First-principles data

Within binary-encounter-Bethe (BEB) theory on G0W0 levels//ωB97X-D3(BJ), gaseous YO(OH) (name: hydroxooxoyttrium) (remark: not checked against measurements) is found to have a total ionization cross section at an incident electron energy of 10 eV of 0.395 Å², a total ionization cross section at an incident electron energy of 12 eV of 1.35 Å², a total ionization cross section at an incident electron energy of 15 eV of 2.80 Å², a total ionization cross section at an incident electron energy of 20 eV of 4.79 Å², a total ionization cross section at an incident electron energy of 30 eV of 7.18 Å² and a total ionization cross section at an incident electron energy of 50 eV of 9.35 Å². Within binary-encounter-Bethe (BEB) theory on G0W0 levels//ωB97X-D3(BJ), gaseous ZnI2 (name: zinc diiodide) (remark: not checked against measurements) is found to have a total ionization cross section at an incident electron energy of 10 eV of 0.00100 Å², a total ionization cross section at an incident electron energy of 12 eV of 1.44 Å², a total ionization cross section at an incident electron energy of 15 eV of 4.09 Å², a total ionization cross section at an incident electron energy of 20 eV of 7.41 Å², a total ionization cross section at an incident electron energy of 30 eV of 11.3 Å² and a total ionization cross section at an incident electron energy of 50 eV of 13.5 Å². Within binary-encounter-Bethe (BEB) theory on Hartree-Fock orbitals with an ωB97M-V threshold, gaseous SiCpCl2 (name: dichloro(cyclopentadienyl)silicon) (remark: not checked against measurements) is found to have a total ionization cross section at an incident electron energy of 10 eV of 0.366 Å². Within binary-encounter-Bethe (BEB) theory on Hartree-Fock orbitals with an ωB97M-V threshold, gaseous Pd(NH2)(hfac) (name: amido(hexafluoroacetylacetonato)palladium) (remark: not checked against measurements) is found to have a total ionization cross section at an incident electron energy of 10 eV of 0.0886 Å², a total ionization cross section at an incident electron energy of 12 eV of 0.474 Å², a total ionization cross section at an incident electron energy of 15 eV of 1.42 Å², a total ionization cross section at an incident electron energy of 20 eV of 3.99 Å², a total ionization cross section at an incident electron energy of 30 eV of 10.3 Å² and a total ionization cross section at an incident electron energy of 50 eV of 17.6 Å². gaseous RuF(OH) (name: fluoro(hydroxo)ruthenium) was studied in binary-encounter-Bethe (BEB) theory on G0W0 levels//ωB97X-D3(BJ) (remark: not checked against measurements), where its total ionization cross section at an incident electron energy of 10 eV equals 0.0270 Å², its total ionization cross section at an incident electron energy of 12 eV equals 0.328 Å², its total ionization cross section at an incident electron energy of 15 eV equals 1.27 Å², its total ionization cross section at an incident electron energy of 20 eV equals 3.14 Å², its total ionization cross section at an incident electron energy of 30 eV equals 5.72 Å² and its total ionization cross section at an incident electron energy of 50 eV equals 8.04 Å². gaseous Y(OH)(OEt)2 (name: diethoxo(hydroxo)yttrium) was studied in binary-encounter-Bethe (BEB) theory on Hartree-Fock orbitals with an ωB97M-V threshold (remark: not checked against measurements), where its total ionization cross section at an incident electron energy of 10 eV equals 0.136 Å², its total ionization cross section at an incident electron energy of 12 eV equals 0.730 Å², its total ionization cross section at an incident electron energy of 15 eV equals 2.41 Å², its total ionization cross section at an incident electron energy of 20 eV equals 6.51 Å², its total ionization cross section at an incident electron energy of 30 eV equals 12.7 Å² and its total ionization cross section at an incident electron energy of 50 eV equals 18.3 Å². Within binary-encounter-Bethe (BEB) theory on G0W0 levels//ωB97X-D3(BJ), gaseous Si(SiH3)2 (name: bis(silyl)silicon) (remark: not checked against measurements) is found to have a total ionization cross section at an incident electron energy of 10 eV of 0.415 Å², a total ionization cross section at an incident electron energy of 12 eV of 1.42 Å², a total ionization cross section at an incident electron energy of 15 eV of 3.73 Å², a total ionization cross section at an incident electron energy of 20 eV of 7.49 Å², a total ionization cross section at an incident electron energy of 30 eV of 11.9 Å² and a total ionization cross section at an incident electron energy of 50 eV of 14.0 Å². Within binary-encounter-Bethe (BEB) theory on Hartree-Fock orbitals with an ωB97M-V threshold, gaseous Ti(OMe)4(NHMe2) (name: (dimethylamine)tetramethoxotitanium) (remark: not checked against measurements) is found to have a total ionization cross section at an incident electron energy of 10 eV of 0.179 Å², a total ionization cross section at an incident electron energy of 12 eV of 0.730 Å², a total ionization cross section at an incident electron energy of 15 eV of 2.78 Å², a total ionization cross section at an incident electron energy of 20 eV of 8.23 Å², a total ionization cross section at an incident electron energy of 30 eV of 17.4 Å² and a total ionization cross section at an incident electron energy of 50 eV of 25.8 Å². Within binary-encounter-Bethe (BEB) theory on G0W0 levels//ωB97X-D3(BJ), gaseous SnMe3(iPr) (name: isopropyltrimethyltin) (remark: not checked against measurements) is found to have a total ionization cross section at an incident electron energy of 10 eV of 0.146 Å², a total ionization cross section at an incident electron energy of 12 eV of 1.09 Å², a total ionization cross section at an incident electron energy of 15 eV of 3.55 Å², a total ionization cross section at an incident electron energy of 20 eV of 9.22 Å², a total ionization cross section at an incident electron energy of 30 eV of 16.9 Å² and a total ionization cross section at an incident electron energy of 50 eV of 22.6 Å². Within binary-encounter-Bethe (BEB) theory on G0W0 levels//ωB97X-D3(BJ), gaseous APTES (name: (3-aminopropyl)triethoxysilane) (remark: not checked against measurements) is found to have a total ionization cross section at an incident electron energy of 10 eV of 0.120 Å², a total ionization cross section at an incident electron energy of 12 eV of 0.892 Å², a total ionization cross section at an incident electron energy of 15 eV of 4.15 Å², a total ionization cross section at an incident electron energy of 20 eV of 12.0 Å², a total ionization cross section at an incident electron energy of 30 eV of 24.1 Å² and a total ionization cross section at an incident electron energy of 50 eV of 34.5 Å². Within binary-encounter-Bethe (BEB) theory on Hartree-Fock orbitals with an ωB97M-V threshold, gaseous VBr2 (name: vanadium dibromide) (remark: not checked against measurements) is found to have a total ionization cross section at an incident electron energy of 10 eV of 0.0379 Å², a total ionization cross section at an incident electron energy of 12 eV of 0.477 Å², a total ionization cross section at an incident electron energy of 15 eV of 2.58 Å², a total ionization cross section at an incident electron energy of 20 eV of 5.57 Å², a total ionization cross section at an incident electron energy of 30 eV of 8.90 Å² and a total ionization cross section at an incident electron energy of 50 eV of 11.1 Å². Within binary-encounter-Bethe (BEB) theory on G0W0 levels//ωB97X-D3(BJ), gaseous ScMe2(OH) (name: hydroxodimethylscandium) (remark: not checked against measurements) is found to have a total ionization cross section at an incident electron energy of 10 eV of 0.240 Å², a total ionization cross section at an incident electron energy of 12 eV of 0.899 Å², a total ionization cross section at an incident electron energy of 15 eV of 2.64 Å², a total ionization cross section at an incident electron energy of 20 eV of 5.67 Å², a total ionization cross section at an incident electron energy of 30 eV of 9.65 Å² and a total ionization cross section at an incident electron energy of 50 eV of 12.7 Å².